Simulation summary

According to PBEsol, Ru2GeO (R3m, no. 160) has a wavenumber of the lowest-lying optical phonon at the Brillouin zone centre (negative if imaginary) of 38.81 1/cm.
According to LDA, TlSe-type InGaTe2 (external pressure of 1 GPa) (remark: doubtful) has a wavenumber of the lowest-lying optical phonon at the Brillouin zone centre (negative if imaginary) of -51.71 1/cm.
According to r²SCAN+D3(BJ), SrV2PdO8 (P-3, no. 147) has a wavenumber of the lowest-lying optical phonon at the Brillouin zone centre (negative if imaginary) of 67.40 1/cm, a ⟨ε_∞⟩ of 5.437, a static refractive index n(0) averaged over directions of 2.332 and a birefringence (n_e − n_o) of -0.224.
According to r2SCAN, Cu2POF5 (Imm2, no. 44) (remark: doubtful: it relaxed to a cell whose proportions differ from the given one's by over 8%) has a wavenumber of the lowest-lying optical phonon at the Brillouin zone centre (negative if imaginary) of -114.4 1/cm, a ⟨ε_∞⟩ of 2.448 and a static refractive index n(0) averaged over directions of 1.565.
According to SevenNet-0 (machine-learned potential), Ti2W (I4/mmm, no. 139) ((001) biaxial strain, ε = -1.5%) has a wavenumber of the lowest-lying optical phonon at the Brillouin zone centre (negative if imaginary) of 108.3 1/cm.
According to SevenNet-0 (machine-learned potential), Ru5Al2 (R-3m) has a wavenumber of the lowest-lying optical phonon at the Brillouin zone centre (negative if imaginary) of 51.31 1/cm.
According to LDA, Mn2FeNi (Pmm2, no. 25) (external pressure of 2 GPa) has a wavenumber of the lowest-lying optical phonon at the Brillouin zone centre (negative if imaginary) of 153.0 1/cm.
At the PBEsol level, LaCo2Ge2 (I4/mmm) shows a wavenumber of the lowest-lying optical phonon at the Brillouin zone centre (negative if imaginary) of 131.0 1/cm.
At the PET-OMAD-S (machine-learned potential) level, Rh5Sn (Cmmm, no. 65) shows a wavenumber of the lowest-lying optical phonon at the Brillouin zone centre (negative if imaginary) of 121.6 1/cm.
According to PBEsol, Ru3Al5 (P2/m) has a wavenumber of the lowest-lying optical phonon at the Brillouin zone centre (negative if imaginary) of 63.83 1/cm, an electron-phonon coupling constant λ of 0.394 and an electron mean free path λ (300 K) of 5.418 nm.
According to r2SCAN, Al2B2N2SbAs (Cm, no. 8) has a wavenumber of the lowest-lying optical phonon at the Brillouin zone centre (negative if imaginary) of 90.65 1/cm.
According to r²SCAN+D3(BJ), Ti3SSe3Te2 (P3m1, no. 156) has a wavenumber of the lowest-lying optical phonon at the Brillouin zone centre (negative if imaginary) of 22.57 1/cm.
According to vdW-DF, Mg2Al2Te4Se (P-3m1, no. 164) (uniaxially strained by +1% along [1-100]) has a wavenumber of the lowest-lying optical phonon at the Brillouin zone centre (negative if imaginary) of 31.10 1/cm.
According to r2SCAN, Ti2Ru3Al (P4/mmm, no. 123) (+3.6% biaxial strain in (001), no Poisson relaxation) has a wavenumber of the lowest-lying optical phonon at the Brillouin zone centre (negative if imaginary) of 100.7 1/cm.
At the r2SCAN level, Cd2Be2S3Se (R3m) shows a wavenumber of the lowest-lying optical phonon at the Brillouin zone centre (negative if imaginary) of 31.94 1/cm, a ⟨ε_∞⟩ of 5.454, a static refractive index n(0) averaged over directions of 2.335 and a birefringence (n_e − n_o) of 0.088.
According to PET-OMat-S (machine-learned potential), AuCu2Sn (Amm2, no. 38) has a wavenumber of the lowest-lying optical phonon at the Brillouin zone centre (negative if imaginary) of 24.63 1/cm.